First-principles data

When dititanium nitride (110) (P42/mnm) on an erbium oxyselenide (01-11) (P-3m1) substrate is calculated with r2SCAN+rVV10 with HSE06 band edges (remark: this method failed a lab check: a barrier's change between two metals on one substrate; 4f levels left out), the E_c − E_F at the interface is 0.31 eV and the E_F − E_v at the interface is 2.66 eV. When zinc tin phosphide (110) (I-42d) deposited on magnesium silicon arsenide (110) (I-42d) is calculated with r2SCAN+rVV10, the work of separation W_sep is 1.10 J/m^2, the closest approach of atoms across the junction is 2.27 Å and the interfacial dipole is 0.27 eV. When a niobium disilicide/Ga2AsSb(001) stack is calculated with r²SCAN, the specific interfacial energy is 1.48 J/m^2. We ran r2SCAN+rVV10 with HSE06 band edges on HZO(101) (P-1) [baddeleyite (-101)]/ditellurium pentoxide (001) (P21) and found that its VBO (film − the substrate) is 0.04 eV and its CBO (film − the substrate) is 2.08 eV. When largely disordered Tl3Ti on amorphous HfO2 with 7 O/nm² between them is calculated with r²SCAN (remark: a learned potential made the glass), the work function of the metal surface exposed by separating the interface is 4.260 eV. We ran r²SCAN on crystalline RuTa on amorphous HfSiO4 with 7 O/nm² between them (remark: a learned potential made the glass) and found that its work function of the metal surface exposed by separating the interface is 4.849 eV and its W_sep (unrelaxed) is 1.696 J/m^2. When iron(110) (Im-3m) deposited on 4H silicon carbide (10-10) is calculated with r2SCAN+rVV10, the d_min (film–substrate) is 2.02 Å and the interfacial dipole is 0.18 eV. We ran r2SCAN+rVV10 with HSE06 band edges on thorium mononitride (111) (Fm-3m) on a SiGe(110) (F-43m) substrate (remark: this method failed a lab check: a barrier's change between two metals on one substrate) and found that its E_c − E_F at the interface is 0.71 eV and its E_F − E_v at the interface is 0.30 eV. We ran r²SCAN on N_Si at the 7-fold CoSi2/Si(001) interface (1.69×10¹⁴ atoms/cm²) (remark: another sort of site lies lower; a lone dopant may differ; an idealized interface; this method failed its lab check) and found that its n-type Schottky barrier height is 0.48 eV and its valence-band Schottky barrier is 0.29 eV. We ran r2SCAN+rVV10 on zinc gallate (110) (Fd-3m) deposited on zinc selenide (110) (F-43m) and found that its ideal work of separation is 1.00 J/m^2, its d_min (film–substrate) is 1.97 Å and its interfacial dipole is -0.11 eV. We ran HSE on interfacial nitrogen impurity on silicon lattice sites, epitaxial NiSi2(111) on Si(111), type B (1.95×10¹⁴ atoms/cm²) (remark: another sort of site lies lower; an idealized interface; the same calculation in r2SCAN failed its lab check) and found that its n-type Schottky barrier height is 0.79 eV and its valence-band Schottky barrier is 0.36 eV. We ran r2SCAN+rVV10 on Os(0001) on ZrSiO4(100) (zircon structure) (remark: this method failed a lab check: a work of adhesion's change between two substrates) and found that its ideal work of separation is 1.26 J/m^2, its W_ad (capped at 2γ_metal) is 1.26 J/m^2 and its Young–Dupré contact angle is 131 °. We ran r2SCAN+rVV10 on Ag3Sn(001) (Pmmn) deposited on lanthanum phosphide (100) (Fm-3m) (remark: this method failed a lab check: work of separation) and found that its ideal work of separation is 1.12 J/m^2. We ran r2SCAN+rVV10 on lanthanum yttrium oxide (110) (Pnma) deposited on 1L tungsten diselenide (remark: this method missed its lab check) and found that its film material's bulk static relative permittivity normal to the interface is 36.0 and its bulk ε_∞,zz of the film material (z along the film normal) is 4.25. When Fm-3m TiC(100) on P-4m2 Si3Ge(112) [diamond structure (110)] is calculated with r2SCAN+rVV10 with HSE06 band edges (remark: this method failed a lab check: a barrier's change between two metals on one substrate), the E_c − E_F at the interface is -0.03 eV and the E_F − E_v at the interface is 0.86 eV. When copper zinc germanium sulfide (001) (I-42m) deposited on zirconia(100) (Pca21) is calculated with r2SCAN+rVV10, the ideal work of separation is 0.91 J/m^2, the d_min (film–substrate) is 2.00 Å and the interfacial dipole is 0.18 eV. We ran r2SCAN with HSE06 band edges on ZrCr2 on 3C-SiC(001) (remark: this method failed its lab check) and found that its E_c − E_F at the interface is 0.65 eV and its E_F − E_v at the interface is 1.57 eV. When the platinum(111)/tantalum nitride (10−10) (tungsten carbide structure) interface is calculated with r2SCAN+rVV10 (remark: this method failed its lab check), the ideal work of separation is 2.46 J/m^2, the W_ad (capped at 2γ_metal) is 2.46 J/m^2 and the Young–Dupré contact angle is 80 °. When the molybdenum(110)/K-terminated potassium magnesium fluoride (001) (cubic perovskite type) interface is calculated with r2SCAN+rVV10 with HSE06 band edges, the E_c − E_F at the interface is 5.35 eV. We ran r2SCAN+rVV10 on rubidium auride (110) (Pm-3m) deposited on beryllium fluoride (10-11) (P3121) and found that its ideal work of separation is 0.63 J/m^2, its d_min (film–substrate) is 2.30 Å and its interfacial dipole is -1.52 eV. When nitrogen substituting for oxygen at the Au(001)/β-Ga2O3(100) interface (2.83×10¹⁴ atoms/cm²) is calculated with HSE (remark: an idealized interface; the same calculation in r2SCAN failed its lab check on Si and Ge), the n-type Schottky barrier height is 1.17 eV and the valence-band Schottky barrier is 3.01 eV. When yttrium dihydride (111) (Fm-3m) deposited on alumina(0001) (R-3c) is calculated with r2SCAN+rVV10 (remark: this method failed a lab check: work of separation), the ideal work of separation is 1.01 J/m^2. When Al3Co on amorphous ZrO2 is calculated with r2SCAN with HSE06 band edges (remark: a learned potential made the glass; doubtful), the E_F − E_v at the interface is 4.264 eV. We ran r2SCAN+rVV10 on Al(001) on ZnO(10−10) (wurtzite structure) (remark: this method failed its lab check) and found that its ideal work of separation is 1.85 J/m^2, its W_ad (capped at 2γ_metal) is 1.85 J/m^2 and its Young–Dupré contact angle is 57 °. We ran r2SCAN+rVV10 on R32 Ni3Se2(01-12) on R-3m SrZrN2(10-14) (remark: this method failed a lab check: work of separation) and found that its ideal work of separation is 0.55 J/m^2. When RbDyS2(0001) (R-3m)/BaPdS2(010) (Cmcm) is calculated with r2SCAN+rVV10 with HSE06 band edges (remark: 4f levels left out), the VBO (film − the substrate) is 0.46 eV and the CBO (film − the substrate) is 2.40 eV. When amorphous SiO2/largely crystalline HfO2 with an oxide layer whose cations are 50% Li and 50% P is calculated with r²SCAN (remark: a learned potential made the glass), the ΔV_T is -0.717 V, the Δt (thickness added to the stack) is 2.427 Å and the excess energy per cation over the crystalline oxide is -0.972 eV. We ran r2SCAN+rVV10 on the nickel(001)/aluminum phosphate (10−12) (berlinite type) interface and found that its metal–substrate distance is 1.54 Å. When TiIr3(111) (Pm-3m) deposited on zirconium dodecaboride (111) (Fm-3m) is calculated with r2SCAN+rVV10, the ideal work of separation is 6.14 J/m^2, the d_min (film–substrate) is 2.18 Å and the work function of the film minus that of the substrate is -0.07 eV. We ran r2SCAN+rVV10 on BL PdTeSe (remark: this method failed a lab check: work of separation) and found that its W_sep is 0.598 J/m^2. We ran r2SCAN+rVV10 on BL LuBiTe3 and found that its perpendicular interlayer spring constant per unit area (k_⊥) is 36.2 GPa/nm, its shear stiffness is 12.1 GPa/nm and its gap between the layers' outermost nuclei is 3.261 Å. We ran r²SCAN on an YRh2/gallium arsenide (001) stack and found that its specific interfacial energy is 0.03 J/m^2.